Simulation summary

Task: estimate the PET-OMat-S (machine-learned potential) result for a neutral Si-on-C antisite defect (Si_{C}) in hexagonal CSi5 [P-6m2] (36-atom cell, C-rich).
Answer: formation energy -1.9 eV

Q: What does PET-OMat-S (machine-learned potential) give for a neutral vacancy on the Ni sublattice (V_{Ni}) (next to 3 Ni and 3 Se) in trigonal CuNiSe2 [P3m1] (36-atom cell, from the pure elements)?
A: The formation energy is 0.4 eV.

Task: estimate the DFT (LDA) result for a neutral Se vacancy in a sheet of PdSeO3 (20-atom cell, from the pure elements) (remark: doubtful: it includes the strain energy of another functional's geometry).
Answer: formation energy 3.7 eV

Task: estimate the PET-OMat-S (machine-learned potential) result for a neutral Ga-on-Al antisite defect (Ga_{Al}) in monoclinic ordered In0.25Ga0.5Al0.25As [Pm] (32-atom cell, from the pure elements).
Answer: formation energy 0.3 eV

Q: What does DFT-PBE give for a neutral In-on-As antisite defect (In_{As}) in tetragonal ordered InP0.5As0.5 [P-4m2] (32-atom cell, from the pure elements)?
A: The formation energy is 2.1 eV.

Q: What does DFT (LDA) give for a neutral vacancy on the O sublattice (V_{O}) (site 3 of 4) in rhombohedral Be5O4S [R3m] (40-atom cell, from the pure elements) (remark: doubtful: it includes the strain energy of another functional's geometry)?
A: The formation energy is 8.1 eV.

Q: What does optB86b-vdW give for a neutral Ge interstitial (Ge_{i}) in trigonal ordered Sn0.5Ge0.5S2 [P3m1] (24-atom cell, from the pure elements) (remark: doubtful: it includes the strain energy of another functional's geometry)?
A: The formation energy is 0.1 eV.

Q: What does optB88-vdW give for a neutral vacancy on the W sublattice (V_{W}) (site 2 of 2) in a sheet of NbW2S3Se3 (27-atom cell, from the pure elements) (remark: doubtful: it includes the strain energy of another functional's geometry)?
A: The formation energy is 4.4 eV.

Q: What does DFT (r2SCAN) give for a neutral vacancy on the Zn sublattice (V_{Zn}) (site 2 of 5) in rhombohedral Cd2Zn5O7 [R3m] (42-atom cell, from the pure elements) (remark: doubtful: it includes the strain energy of another functional's geometry)?
A: The formation energy is 6.1 eV.

Q: What does DFT-PBEsol give for a neutral Sn-on-Se antisite defect (Sn_{Se}) (next to 1 Sn and 2 Ti) in a sheet of Ti3SnSe8 (36-atom cell, from the pure elements)?
A: The formation energy is 0.9 eV.

Q: What does PW91 give for a neutral vacancy on the Al sublattice (V_{Al}) (site 2 of 3) in trigonal ordered Ga0.5Al0.5P [P3m1] (36-atom cell, from the pure elements) (remark: doubtful: it includes the strain energy of another functional's geometry)?
A: The formation energy is 4.8 eV.

Task: estimate the DFT-PBE result for a neutral vacancy on the O sublattice (V_{O}) (next to 2 Zr) in orthorhombic ordered PbZr0.5Ti0.5O3 [Pmm2] (30-atom cell, from the pure elements).
Answer: formation energy 5.1 eV

Q: What does DFT-PBEsol give for a neutral vacancy on the Se sublattice (V_{Se}) (site 1 of 2) in rhombohedral ordered In0.5Ga0.5AlSe3 [R3] (30-atom cell, from the pure elements)?
A: The formation energy is 2.1 eV.

Task: estimate the DFT (LDA) result for a neutral vacancy on the As sublattice (V_{As}) (site 2 of 2) in monoclinic ordered GaP0.5As0.5 [Cm] (32-atom cell, from the pure elements) (remark: doubtful: it includes the strain energy of another functional's geometry).
Answer: formation energy 3.6 eV

Task: estimate the PBE+D3 result for a neutral Si vacancy in willemite-II Si3N4 [I-43d] (28-atom cell, Si-rich) (remark: doubtful: it includes the strain energy of another functional's geometry).
Answer: formation energy 10.3 eV

Q: What does SevenNet-0+D3(BJ) (machine-learned potential) give for a neutral vacancy on the In sublattice (V_{In}) in cubic ZnIn2S4 (indium zinc sulfide) [Fd-3m] (28-atom cell, from the pure elements)?
A: The formation energy is 3.8 eV.

Q: What does PET-OMat-S (machine-learned potential) give for a neutral vacancy on the Br sublattice (V_{Br}) in vacancy-ordered double perovskite cesium tin(IV) bromide (36-atom cell, from the pure elements)?
A: The formation energy is 1.3 eV.

Task: estimate the DFT (r2SCAN) result for a neutral Se vacancy in Rh3Pb2Se2 [R-3m] (28-atom cell, from the pure elements).
Answer: formation energy 2.6 eV

Q: What does PET-MAD-S 1.6 (machine-learned potential) give for a neutral vacancy on the Cu sublattice (V_{Cu}) in cubic NbCu2 [Fd-3m] (24-atom cell, Cu-rich)?
A: The formation energy is 2.2 eV.

Task: estimate the DFT-PBEsol result for a neutral H interstitial in Tl2WCl6 [Fm-3m] (36-atom cell, from the pure elements) (remark: doubtful: it includes the strain energy of another functional's geometry).
Answer: formation energy 2.8 eV

Q: What does PW91 give for a neutral vacancy on the Se sublattice (V_{Se}) (next to 1 Hf and 2 Zr) in a sheet of HfZrTaSe6 (27-atom cell, from the pure elements) (remark: doubtful: it includes the strain energy of another functional's geometry)?
A: The formation energy is 2.6 eV.

Q: What does DFT-PBE give for a neutral Ni-on-Co antisite defect (Ni_{Co}) in tetragonal HfCoNiSi2 [I-4m2] (25-atom cell, from the pure elements)?
A: The formation energy is -0.1 eV.

Task: estimate the DFT (r2SCAN) result for a neutral Mg interstitial in Mg2SSe [I-4m2] (32-atom cell, from the pure elements) (remark: doubtful: it includes the strain energy of another functional's geometry).
Answer: formation energy 3.8 eV

Task: estimate the DFT (r2SCAN) result for a neutral Rb interstitial in RbMg2AsSe [I-4m2] (under -1% of biaxial strain in the (001) plane (on the ordered crystal's own axes), 25-atom cell, from the pure elements) (remark: doubtful: it includes the strain energy of another functional's geometry).
Answer: formation energy 0.0 eV